Relaxed structures from a DFT study of Sb substituting for Si at the coincidence interface of Si-terminated NiSi2(111) with N-terminated TiN(111)

They can include metastable forms and reference structures, such as a clean host or a free molecule. Learned potentials proposed many of the starting structures, and made any amorphous part.

A periodic cell (N48Ni36SbSi71Ti36), relaxed in r2SCAN with the first 45 atoms held:
192
Lattice="9.52 3.2978 0 -7.616 6.5957 0 -0.0159 -0.3525 24.9285" pbc="T T T"
Ti 0.306 1.656 19.233
Ti 2.287 3.661 19.218
Ti -0.454 4.377 19.205
Ti -3.348 4.911 19.335
Ti -6.318 5.461 19.349
Ti 3.211 0.944 19.36
Ti -2.504 2.222 19.355
Ti 8.033 2.756 19.421
Ti 5.094 3.204 19.421
Ti 4.212 5.913 19.357
Ti 1.45 6.527 19.365
Ti -1.447 7.036 19.392
N 1.895 2.041 20.399
N -0.888 2.814 20.391
N 1.159 4.834 20.39
N 4.813 1.485 20.456
N 6.697 3.858 20.46
N -1.688 5.34 20.525
N 0.177 7.631 20.457
N 0.099 0.089 20.561
N -3.789 3.319 20.61
N 3.753 4.257 20.557
N -4.71 5.871 20.609
N 3.059 7.093 20.62
Si -4.98 4.329 21.495
Si 1.004 1.163 21.707
Si -1.187 4.036 21.697
Si 2.369 4.491 21.696
Si 6.536 4.207 22.139
Si 0.58 7.601 22.135
Si -3.011 7.752 22.138
Ni -3.132 3.182 22.677
Ni -4.908 6.486 22.681
Ni 2.627 6.594 22.68
Ni 0.74 3.223 22.897
Ni 8.427 3.162 22.915
Ni 4.562 3.312 22.918
Ni -1.251 6.493 22.939
Si -1.142 2.089 23.432
Si 2.664 2.154 23.442
Si 0.696 5.419 23.445
Si 6.453 2.124 23.494
Si -3.08 5.336 23.52
Si 4.481 5.473 23.521
Si 2.723 8.744 23.526
Si -3.077 3.565 0.052
Si -4.916 6.848 0.053
Si 2.676 6.915 0.055
Si 0.769 3.572 0.174
Si 4.546 3.625 0.192
Si 8.433 3.581 0.188
Si -1.162 6.827 0.205
Ni 2.682 2.431 0.901
Ni -1.175 2.489 0.892
Ni 6.476 2.478 0.895
Ni 0.801 5.798 0.894
Ni 2.713 9.08 0.944
Ni -3.065 5.734 0.954
Ni 4.556 5.821 0.951
Si -1.123 4.676 1.645
Si 2.672 4.66 1.641
Si 0.757 1.389 1.655
Si -4.951 4.685 1.726
Si 6.464 4.684 1.66
Si -3.04 7.952 1.672
Si 0.785 7.984 1.651
Si -1.144 2.48 3.218
Si 2.68 2.464 3.228
Si 6.484 2.477 3.232
Si 0.786 5.773 3.213
Si 2.682 9.084 3.243
Si -3.058 5.768 3.256
Si 4.588 5.805 3.251
Ni 2.695 4.663 3.949
Ni 0.752 1.394 3.974
Ni -1.119 4.68 3.954
Ni 6.491 4.676 3.982
Ni -3.037 7.966 4.001
Ni 0.779 7.966 3.961
Ni -4.957 4.702 4.051
Si -3.024 3.578 4.735
Si 0.775 3.579 4.742
Si -1.123 6.856 4.747
Si 4.609 3.586 4.765
Si 8.389 3.576 4.761
Si -4.983 6.915 4.812
Si 2.673 6.858 4.762
Si -1.122 4.614 6.348
Si 2.716 4.669 6.287
Si 0.78 7.93 6.295
Si -3.049 7.992 6.332
Si 0.669 1.438 6.421
Si -4.983 4.734 6.355
Si 6.57 4.717 6.391
Ni 8.38 3.467 7.02
Ni -3.092 3.635 6.97
Ni 0.832 3.636 6.989
Ni 4.623 3.586 7.045
Ni -1.128 6.856 7.018
Ni 2.682 6.838 7.053
Ni -4.992 6.954 7.116
Si -3.061 5.834 7.772
Si 4.586 5.755 7.849
Si 6.471 2.466 7.857
Si 2.706 2.572 7.917
Si 0.763 5.776 7.861
Si 2.664 9.028 7.873
Ni -1.097 2.451 8.248
Si -3.03 3.641 9.194
Si 8.37 3.472 9.343
Si 0.753 3.606 9.292
Si -1.161 6.942 9.356
Si 4.626 3.606 9.486
Si 2.631 6.757 9.452
Si -5.098 7.107 9.528
Ni -3.145 5.982 10.001
Ni 6.483 2.429 10.119
Ni 0.683 5.762 10.11
Ni 4.689 5.783 10.14
Ni 0.494 1.527 10.19
Ni 2.7 2.744 10.217
Ni 2.59 8.928 10.162
Si -4.882 4.703 10.494
Si -1.496 2.383 10.552
Si 4.57 1.536 11.202
Si 0.536 7.811 11.233
Sb -1.333 4.896 11.277
Si 6.425 4.218 11.427
Si 2.305 3.782 12.215
Si 0.388 1.611 12.322
Si -6.215 5.464 12.328
Si 4.31 6.037 12.288
N 4.763 1.559 12.996
N 0.197 7.658 13.012
N 0.233 0.003 13.14
N 1.89 2.226 13.15
N 6.681 3.834 13.132
N 3.769 4.457 13.072
N 3.08 7.141 13.101
N 1.152 4.789 13.176
N -1.794 5.357 13.228
N -0.773 2.564 13.263
N -3.839 3.177 13.279
N -4.803 5.964 13.263
Ti 6.42 2.077 14.171
Ti -0.181 5.984 14.2
Ti -3.106 6.511 14.17
Ti 3.623 2.642 14.346
Ti -2.171 3.706 14.273
Ti -1.276 0.981 14.37
Ti 5.465 4.808 14.412
Ti 1.613 8.188 14.376
Ti 1.72 0.532 14.523
Ti 0.679 3.285 14.456
Ti -4.946 4.354 14.514
Ti 2.594 5.476 14.459
N -1.491 7.072 15.491
N 3.318 1.021 15.593
N 0.377 1.576 15.636
N -2.481 2.104 15.598
N 7.985 2.663 15.576
N 5.161 3.179 15.58
N 2.328 3.779 15.607
N -0.569 4.351 15.569
N -3.367 4.876 15.588
N 1.333 6.563 15.587
N -6.28 5.447 15.653
N 4.196 5.968 15.66
Ti 4.845 1.559 16.823
Ti 2.009 2.132 16.843
Ti -0.882 2.66 16.826
Ti 1.04 4.914 16.816
Ti -1.823 5.431 16.767
Ti 0.105 7.641 16.829
Ti 0.084 -0.077 16.868
Ti -3.745 3.203 16.86
Ti 6.72 3.753 16.852
Ti 3.895 4.335 16.863
Ti -4.637 5.973 16.857
Ti 2.939 7.109 16.88
N 0.712 3.239 17.994
N -2.142 3.807 18.043
N 1.658 0.471 18.064
N -1.249 1.035 18.081
N 6.431 2.119 18.139
N 3.609 2.623 18.08
N -4.986 4.333 18.108
N 5.469 4.85 18.116
N 2.644 5.427 18.066
N -0.204 6.023 18.06
N -3.053 6.524 18.095
N 1.653 8.196 18.116

A periodic cell (N48Ni36SbSi71Ti36), relaxed in r2SCAN with the first 45 atoms held:
192
Lattice="9.52 3.2978 0 -7.616 6.5957 0 -0.0159 -0.3525 24.9285" pbc="T T T"
Ti 0.306 1.656 19.233
Ti 2.287 3.661 19.218
Ti -0.454 4.377 19.205
Ti -3.348 4.911 19.335
Ti -6.318 5.461 19.349
Ti 3.211 0.944 19.36
Ti -2.504 2.222 19.355
Ti 8.033 2.756 19.421
Ti 5.094 3.204 19.421
Ti 4.212 5.913 19.357
Ti 1.45 6.527 19.365
Ti -1.447 7.036 19.392
N 1.895 2.041 20.399
N -0.888 2.814 20.391
N 1.159 4.834 20.39
N 4.813 1.485 20.456
N 6.697 3.858 20.46
N -1.688 5.34 20.525
N 0.177 7.631 20.457
N 0.099 0.089 20.561
N -3.789 3.319 20.61
N 3.753 4.257 20.557
N -4.71 5.871 20.609
N 3.059 7.093 20.62
Si -4.98 4.329 21.495
Si 1.004 1.163 21.707
Si -1.187 4.036 21.697
Si 2.369 4.491 21.696
Si 6.536 4.207 22.139
Si 0.58 7.601 22.135
Si -3.011 7.752 22.138
Ni -3.132 3.182 22.677
Ni -4.908 6.486 22.681
Ni 2.627 6.594 22.68
Ni 0.74 3.223 22.897
Ni 8.427 3.162 22.915
Ni 4.562 3.312 22.918
Ni -1.251 6.493 22.939
Si -1.142 2.089 23.432
Si 2.664 2.154 23.442
Si 0.696 5.419 23.445
Si 6.453 2.124 23.494
Si -3.08 5.336 23.52
Si 4.481 5.473 23.521
Si 2.723 8.744 23.526
Si -3.08 3.565 0.051
Si -4.921 6.846 0.055
Si 2.67 6.915 0.056
Si 0.767 3.573 0.175
Si 4.542 3.627 0.193
Si 8.429 3.582 0.19
Si -1.17 6.827 0.206
Ni 2.682 2.43 0.902
Ni -1.178 2.491 0.894
Ni 6.47 2.479 0.896
Ni 0.792 5.8 0.896
Ni 4.551 5.824 0.948
Ni -3.072 5.73 0.958
Ni 2.707 9.078 0.951
Si 2.666 4.662 1.636
Si 0.753 1.39 1.655
Si -4.958 4.684 1.736
Si -1.13 4.678 1.655
Si 6.458 4.688 1.657
Si -3.044 7.947 1.676
Si 0.776 7.984 1.659
Si -1.15 2.483 3.22
Si 2.676 2.462 3.228
Si 6.473 2.475 3.235
Si 0.771 5.775 3.216
Si 4.578 5.808 3.248
Si -3.068 5.76 3.263
Si 2.671 9.081 3.251
Ni 2.683 4.667 3.937
Ni 0.749 1.395 3.973
Ni -1.13 4.678 3.972
Ni 6.48 4.681 3.974
Ni -3.042 7.955 4.008
Ni 0.759 7.966 3.975
Ni -4.971 4.696 4.069
Si 0.769 3.582 4.745
Si 4.596 3.585 4.742
Si -3.034 3.578 4.756
Si 8.379 3.583 4.75
Si -1.134 6.848 4.78
Si -4.992 6.91 4.819
Si 2.653 6.856 4.772
Si 2.707 4.679 6.273
Si 0.751 7.934 6.311
Si -3.054 7.971 6.337
Si 0.667 1.446 6.413
Si -1.135 4.603 6.381
Si -5.003 4.724 6.375
Si 6.552 4.723 6.375
Ni 8.368 3.496 7.004
Ni -3.11 3.627 7.001
Ni 0.842 3.644 6.99
Ni 4.613 3.579 7.006
Ni -1.146 6.842 7.073
Ni 2.643 6.837 7.069
Ni -5.005 6.943 7.126
Si 6.469 2.459 7.831
Si -3.084 5.825 7.815
Si 4.561 5.756 7.824
Si 2.696 2.555 7.899
Si 0.735 5.769 7.916
Si 2.642 9.025 7.877
Ni -1.096 2.476 8.27
Si 8.381 3.532 9.303
Si 0.796 3.623 9.28
Si -3.034 3.674 9.251
Si 4.579 3.579 9.368
Si 2.536 6.757 9.488
Si -1.202 6.882 9.465
Si -5.115 7.096 9.538
Ni 6.491 2.413 10.073
Ni 4.586 5.795 10.092
Ni -3.166 5.957 10.059
Ni 0.493 1.538 10.199
Ni 2.714 2.736 10.208
Ni 0.571 5.717 10.203
Ni 2.541 8.936 10.172
Si -4.927 4.698 10.505
Si -1.201 2.883 10.603
Si 4.571 1.53 11.197
Si 0.521 7.788 11.245
Sb 6.48 4.478 11.301
Si -1.464 5.113 11.35
Si 2.314 3.77 12.207
Si 0.399 1.596 12.331
Si -6.226 5.464 12.334
Si 4.26 6.064 12.29
N 4.776 1.567 12.99
N 0.197 7.667 13.019
N 1.897 2.22 13.15
N 3.773 4.463 13.065
N -1.774 5.347 13.058
N 3.058 7.148 13.118
N 0.232 -0.001 13.154
N 1.16 4.785 13.155
N -0.773 2.548 13.258
N -3.854 3.166 13.26
N 6.712 3.815 13.28
N -4.806 5.962 13.26
Ti -0.178 5.962 14.148
Ti -3.1 6.5 14.142
Ti 6.422 2.075 14.186
Ti -2.161 3.716 14.218
Ti 3.628 2.632 14.346
Ti -1.261 0.986 14.409
Ti 5.46 4.816 14.44
Ti 1.609 8.18 14.388
Ti 1.729 0.529 14.527
Ti 0.684 3.28 14.451
Ti -4.947 4.355 14.519
Ti 2.586 5.47 14.46
N -0.576 4.355 15.536
N -1.49 7.057 15.473
N 3.327 1.016 15.586
N 0.385 1.579 15.642
N -2.48 2.117 15.601
N 7.989 2.658 15.597
N 5.158 3.176 15.595
N 2.328 3.777 15.605
N -3.357 4.875 15.562
N 1.326 6.558 15.581
N -6.277 5.446 15.657
N 4.193 5.971 15.662
Ti -1.824 5.427 16.749
Ti 4.844 1.555 16.826
Ti 2.012 2.131 16.84
Ti -0.881 2.67 16.824
Ti 1.032 4.915 16.805
Ti -4.629 5.974 16.849
Ti 0.105 7.634 16.832
Ti 0.089 -0.077 16.875
Ti -3.741 3.212 16.859
Ti 6.719 3.751 16.866
Ti 3.894 4.337 16.867
Ti 2.941 7.105 16.881
N 0.714 3.239 17.992
N -2.141 3.809 18.04
N 1.664 0.471 18.065
N -1.246 1.039 18.081
N 6.431 2.118 18.141
N 3.611 2.622 18.081
N -4.986 4.335 18.107
N 5.467 4.854 18.117
N 2.639 5.426 18.065
N -0.206 6.019 18.058
N -3.05 6.521 18.093
N 1.652 8.195 18.116

A periodic cell (N48Ni36SbSi71Ti36), relaxed in r2SCAN with the first 45 atoms held:
192
Lattice="9.52 3.2978 0 -7.616 6.5957 0 -0.0159 -0.3525 24.9285" pbc="T T T"
Ti 0.306 1.656 19.233
Ti 2.287 3.661 19.218
Ti -0.454 4.377 19.205
Ti -3.348 4.911 19.335
Ti -6.318 5.461 19.349
Ti 3.211 0.944 19.36
Ti -2.504 2.222 19.355
Ti 8.033 2.756 19.421
Ti 5.094 3.204 19.421
Ti 4.212 5.913 19.357
Ti 1.45 6.527 19.365
Ti -1.447 7.036 19.392
N 1.895 2.041 20.399
N -0.888 2.814 20.391
N 1.159 4.834 20.39
N 4.813 1.485 20.456
N 6.697 3.858 20.46
N -1.688 5.34 20.525
N 0.177 7.631 20.457
N 0.099 0.089 20.561
N -3.789 3.319 20.61
N 3.753 4.257 20.557
N -4.71 5.871 20.609
N 3.059 7.093 20.62
Si -4.98 4.329 21.495
Si 1.004 1.163 21.707
Si -1.187 4.036 21.697
Si 2.369 4.491 21.696
Si 6.536 4.207 22.139
Si 0.58 7.601 22.135
Si -3.011 7.752 22.138
Ni -3.132 3.182 22.677
Ni -4.908 6.486 22.681
Ni 2.627 6.594 22.68
Ni 0.74 3.223 22.897
Ni 8.427 3.162 22.915
Ni 4.562 3.312 22.918
Ni -1.251 6.493 22.939
Si -1.142 2.089 23.432
Si 2.664 2.154 23.442
Si 0.696 5.419 23.445
Si 6.453 2.124 23.494
Si -3.08 5.336 23.52
Si 4.481 5.473 23.521
Si 2.723 8.744 23.526
Si -3.089 3.554 0.05
Si -4.927 6.833 0.054
Si 2.661 6.904 0.052
Si 0.759 3.557 0.174
Si 4.535 3.611 0.19
Si 8.424 3.569 0.188
Si -1.175 6.811 0.204
Ni 2.674 2.412 0.897
Ni -1.189 2.477 0.892
Ni 6.466 2.464 0.889
Ni 0.786 5.783 0.894
Ni 4.537 5.808 0.941
Ni -3.079 5.716 0.955
Ni 2.698 9.064 0.952
Si 2.657 4.641 1.636
Si 6.445 4.672 1.644
Si 0.743 1.376 1.651
Si -4.966 4.665 1.728
Si -1.138 4.662 1.652
Si -3.049 7.932 1.668
Si 0.768 7.965 1.655
Si 2.664 2.428 3.222
Si -1.168 2.457 3.215
Si 6.464 2.45 3.223
Si 0.763 5.744 3.213
Si 4.554 5.778 3.238
Si -3.077 5.735 3.256
Si 2.658 9.054 3.252
Ni 2.668 4.621 3.938
Ni 0.729 1.37 3.969
Ni -1.139 4.653 3.967
Ni 6.451 4.655 3.953
Ni -3.044 7.931 3.995
Ni 0.748 7.934 3.972
Ni -4.98 4.666 4.057
Si -3.046 3.545 4.742
Si 8.35 3.559 4.726
Si 0.751 3.55 4.758
Si 4.582 3.55 4.753
Si -1.147 6.819 4.781
Si 2.643 6.813 4.752
Si -4.997 6.886 4.786
Si 2.678 4.618 6.277
Si 6.499 4.684 6.347
Si -3.059 7.944 6.327
Si 0.725 7.893 6.306
Si 0.631 1.414 6.402
Si -1.15 4.58 6.363
Si -5.009 4.68 6.357
Ni 4.587 3.532 7.031
Ni 8.308 3.475 6.969
Ni -3.117 3.588 6.984
Ni 0.8 3.595 7.017
Ni 2.635 6.775 7.034
Ni -1.164 6.809 7.08
Ni -5.01 6.926 7.074
Si 2.608 9.019 7.694
Si 4.557 5.701 7.841
Si -3.103 5.786 7.795
Si 6.445 2.421 7.864
Si 2.675 2.535 7.916
Si 0.714 5.714 7.918
Ni -1.109 2.404 8.315
Si -2.959 3.576 9.223
Si 0.704 3.532 9.341
Si 8.281 3.543 9.307
Si 2.562 6.591 9.435
Si -5.097 7.063 9.45
Si 4.617 3.511 9.464
Si -1.206 6.834 9.473
Ni 2.449 8.826 9.859
Ni -3.164 5.902 10.047
Ni 6.492 2.388 10.128
Ni 4.681 5.652 10.131
Ni 0.496 1.425 10.248
Ni 2.688 2.682 10.223
Si -4.884 4.542 10.245
Ni 0.568 5.638 10.215
Si -1.4 2.565 10.714
Si 4.582 1.503 11.207
Si -1.446 4.961 11.327
Si 0.45 7.71 11.25
Si 6.489 4.239 11.4
Sb -6.262 5.518 12.039
Si 2.316 3.764 12.218
Si 4.333 5.975 12.284
Si 0.385 1.656 12.376
N 4.779 1.559 12.996
N -1.762 5.332 13.035
N 0.213 7.66 13.026
N 6.688 3.844 13.126
N 3.782 4.417 13.085
N 3.095 7.037 13.139
N 1.898 2.229 13.175
N 1.166 4.781 13.169
N 0.168 0.097 13.257
N -0.785 2.597 13.275
N -3.833 3.175 13.267
N -4.769 5.998 13.335
Ti -0.172 5.963 14.137
Ti -3.056 6.508 14.147
Ti 6.431 2.086 14.18
Ti -2.164 3.727 14.226
Ti 3.642 2.635 14.349
Ti -1.303 1 14.385
Ti 5.47 4.811 14.421
Ti 1.62 8.188 14.399
Ti 0.69 3.291 14.485
Ti -4.942 4.354 14.507
Ti 2.597 5.465 14.462
Ti 1.728 0.54 14.568
N -0.572 4.364 15.549
N -1.478 7.064 15.47
N 3.336 1.02 15.603
N -2.484 2.125 15.602
N 7.987 2.669 15.583
N 5.168 3.179 15.585
N 2.335 3.772 15.618
N -3.357 4.878 15.571
N 1.334 6.559 15.58
N 0.373 1.59 15.654
N -6.276 5.445 15.66
N 4.201 5.967 15.663
Ti 4.849 1.56 16.828
Ti -0.887 2.67 16.827
Ti 1.038 4.922 16.815
Ti -1.817 5.436 16.752
Ti 0.104 7.637 16.826
Ti 0.084 -0.07 16.876
Ti 2.014 2.135 16.855
Ti -3.739 3.209 16.858
Ti 6.72 3.755 16.859
Ti 3.896 4.332 16.868
Ti -4.629 5.969 16.859
Ti 2.947 7.109 16.883
N 0.712 3.241 17.995
N -2.142 3.814 18.042
N 1.661 0.47 18.068
N -1.25 1.041 18.083
N 6.435 2.121 18.14
N 3.614 2.621 18.086
N -4.985 4.333 18.111
N 5.47 4.854 18.116
N 2.644 5.427 18.066
N -0.204 6.024 18.061
N -3.047 6.523 18.095
N 1.654 8.195 18.114

A slab (N48Ni36SbSi71Ti36), relaxed in r2SCAN with the first 45 atoms held:
192
Lattice="9.52 3.2978 0 -7.616 6.5957 0 0 0 37.05" pbc="T T F"
Ti 0.306 1.656 12.431
Ti 2.287 3.661 12.417
Ti -0.454 4.377 12.404
Ti -3.348 4.911 12.533
Ti 3.202 8.759 12.548
Ti -2.504 2.222 12.554
Ti 5.094 3.204 12.62
Ti 4.212 5.913 12.556
Ti 1.45 6.527 12.563
Ti -1.447 7.036 12.591
Ti -4.405 7.54 12.559
Ti 0.417 9.352 12.62
N 1.895 2.041 13.598
N -0.888 2.814 13.59
N 1.159 4.834 13.589
N 6.697 3.858 13.659
N -1.688 5.34 13.724
N 0.177 7.631 13.656
N -2.803 8.081 13.655
N 0.099 0.089 13.759
N -3.789 3.319 13.809
N 3.753 4.257 13.755
N -4.71 5.871 13.808
N 3.059 7.093 13.819
Si -4.98 4.329 14.694
Si 1.004 1.163 14.906
Si -1.187 4.036 14.895
Si 2.369 4.491 14.895
Si 6.536 4.207 15.338
Si 0.58 7.601 15.334
Si -3.011 7.752 15.336
Ni -3.132 3.182 15.876
Ni -4.908 6.486 15.88
Ni 2.627 6.594 15.879
Ni 0.74 3.223 16.095
Ni 8.427 3.162 16.114
Ni 4.562 3.312 16.117
Ni -1.251 6.493 16.138
Si -1.142 2.089 16.631
Si 2.664 2.154 16.641
Si 0.696 5.419 16.644
Si -3.08 5.336 16.718
Si 4.481 5.473 16.72
Si -1.163 8.72 16.693
Si 2.723 8.744 16.725
Sb -4.337 7.62 5.138
N 2.062 2.071 6.445
N -0.856 2.675 6.49
N -3.727 3.24 6.505
N 6.742 3.764 6.514
N 1.049 4.872 6.491
N -1.841 5.453 6.548
N -4.649 6.051 6.454
N 2.957 7.089 6.506
N 0.077 7.636 6.514
N -2.832 8.147 6.463
N 3.897 4.294 6.552
N -7.496 6.532 6.552
Ti 0.721 3.231 7.295
Ti -4.988 4.323 7.324
Ti -2.121 3.767 7.351
Ti 8.327 4.325 7.36
Ti 5.499 4.892 7.367
Ti 2.628 5.44 7.353
Ti -0.215 5.971 7.356
Ti 1.663 8.161 7.369
Ti -1.168 8.728 7.353
Ti 3.602 2.758 7.532
Ti -3.024 6.483 7.535
Ti -6.016 7.049 7.53
N 0.404 1.58 8.806
N 2.317 3.765 8.812
N -0.531 4.329 8.796
N -3.406 4.884 8.844
N -6.253 5.432 8.845
N 7.052 5.429 8.825
N 4.216 5.989 8.841
N 1.369 6.541 8.825
N -1.495 7.084 8.847
N 0.382 9.279 8.842
N 5.16 3.212 8.852
N -4.345 7.608 8.888
Ti 1.998 2.112 10.035
Ti -0.864 2.669 9.99
Ti -3.729 3.244 10.041
Ti 3.906 4.361 10.047
Ti 1.058 4.884 9.989
Ti -1.797 5.418 10.042
Ti 2.949 7.112 10.049
Ti 6.722 3.785 10.076
Ti -4.662 5.971 10.083
Ti 0.093 7.638 10.07
Ti -2.77 8.154 10.108
Ti 1.966 9.815 10.054
N 0.716 3.232 11.184
N -2.137 3.792 11.242
N 3.592 2.637 11.28
N -4.993 4.324 11.301
N 8.281 4.348 11.272
N 5.465 4.872 11.302
N 2.643 5.428 11.251
N -0.183 6.015 11.261
N -3.061 6.516 11.303
N -5.966 7.063 11.262
N 1.666 8.193 11.304
N -1.179 8.732 11.349
Si -3.106 3.209 18.185
Si -4.94 6.488 18.19
Si 2.652 6.559 18.191
Si 0.74 3.216 18.308
Si 8.409 3.227 18.323
Si 4.515 3.267 18.324
Si -1.185 6.473 18.34
Ni -1.208 2.137 19.033
Ni 2.651 2.073 19.039
Ni 0.774 5.442 19.032
Ni -1.168 8.727 19.024
Ni -3.085 5.377 19.093
Ni 4.526 5.459 19.085
Ni 2.685 8.726 19.094
Si 0.723 1.04 19.807
Si -1.147 4.321 19.806
Si 2.642 4.303 19.79
Si 6.433 4.332 19.816
Si -3.064 7.597 19.807
Si 0.75 7.629 19.795
Si -4.975 4.323 19.859
Si -1.183 2.128 21.372
Si 2.647 2.103 21.371
Si -3.079 5.401 21.402
Si 0.75 5.414 21.363
Si 4.552 5.439 21.392
Si -1.167 8.724 21.372
Si 2.644 8.726 21.399
Ni 0.712 1.045 22.139
Ni -1.142 4.32 22.138
Ni 2.656 4.299 22.106
Ni -3.057 7.608 22.132
Ni 0.726 7.611 22.111
Ni -4.984 4.327 22.182
Ni 6.449 4.328 22.155
Si -3.053 3.229 22.926
Si 4.572 3.217 22.929
Si 8.347 3.219 22.922
Si -5.001 6.549 22.907
Si -1.165 6.493 22.944
Si 2.627 6.504 22.892
Si 0.746 3.225 22.951
Si 0.703 7.572 24.449
Si 2.684 4.311 24.452
Si -4.998 4.353 24.486
Si -3.067 7.617 24.474
Si 0.628 1.089 24.578
Si -1.142 4.235 24.567
Si 6.542 4.367 24.573
Ni 8.338 3.101 25.186
Ni 4.587 3.207 25.217
Ni -3.117 3.287 25.188
Ni 0.835 3.286 25.242
Ni -1.189 6.486 25.243
Ni 2.614 6.5 25.173
Ni -5.006 6.577 25.17
Si 4.544 5.414 25.929
Si -3.109 5.456 26.029
Si 2.65 8.696 25.969
Si 2.679 2.143 26.074
Si 0.715 5.446 26.051
Si -1.183 8.687 26.053
Ni -1.141 2.084 26.4
Si -3.006 3.21 27.484
Si 8.333 3.2 27.501
Si -4.993 6.546 27.485
Si 2.593 6.496 27.53
Si 0.699 3.239 27.57
Si 4.537 3.218 27.621
Si -1.221 6.577 27.648
Ni 4.548 5.485 28.124
Ni 2.662 8.652 28.231
Ni 0.434 1.18 28.335
Ni -3.135 5.415 28.288
Ni 0.709 5.394 28.329
Ni -1.135 8.795 28.322
Ni 2.681 2.128 28.363
Si -1.365 2.196 28.943
Si 2.681 4.364 29.094
Si 0.742 7.623 29.105
Si 4.58 7.562 29.133
Si -1.244 4.56 29.218
Si 6.152 4.258 29.334
Si -5.758 6.969 29.825
Si 4.313 5.426 30.529
Si 2.718 8.226 30.622
